With r2SCAN+rVV10, we obtain for Pcca BiGaO3(010) on Pmc21 InGaN2(010) [wurtzite (10-10)] a work of separation W_sep of 1.01 J/m^2, a smallest cross-interface atomic separation of 2.11 Å and a dipole-induced potential shift at the interface of -0.987 eV.

With DFT-r2SCAN, we obtain for orthorhombic PbHf₂O₆ (lead hafnium oxide) in No. 60 a ρ of 9.56 g/cm³, a formation energy ΔEcp relative to the most competing phases of 28 meV per atom and a cohesive energy of the solid of 6.45 eV per atom.

With r2SCAN+rVV10 with HSE06 band edges, we obtain for a NaAlF₄(010)/YF₃(010) stack a valence band discontinuity ΔEv (positive if higher in NaAlF₄) of 0.309 eV and a conduction band discontinuity ΔEc (positive if higher in NaAlF₄) of -0.712 eV.

As measured, Cu on Si has a Schottky barrier for electrons of 0.62 eV (single crystal, (111) face, zero-bias barrier, vacuum-cleaved surface, J/V and photoelectric) and a Schottky barrier for holes of 0.46 eV (300 K). With r2SCAN with HSE06 band edges, we obtain for Cu on Si(111) an electron Schottky barrier of 0.709 eV and a hole Schottky barrier of 0.410 eV.

Calculations on a BiOCl(001)/SrWO₄(001) stack with r2SCAN+rVV10 with HSE06 band edges yield a valence band discontinuity ΔEv (positive if higher in BiOCl) of 0.176 eV and a conduction band discontinuity ΔEc (positive if higher in BiOCl) of -2.41 eV.

Calculations on Cmcm ZrSi2(021) on F-43m ZnS(110) with r2SCAN+rVV10 yield a smallest cross-interface atomic separation of 2.20 Å and a dipole-induced potential shift at the interface of 0.659 eV.

With r2SCAN+rVV10, we obtain for PdTe(0001)/ZnCl₂(100) a smallest cross-interface atomic separation of 2.71 Å.

With r2SCAN with HSE06 band edges, we obtain for Yb₃Si₅ on GaP(110) (remark: this method failed a lab check: a barrier's change between two contacts on one III–V crystal; this method failed a lab check: a barrier's change between two nitrides or other such compounds on Si or Ge) an electron Schottky barrier of 1.27 eV and a hole Schottky barrier of 0.967 eV.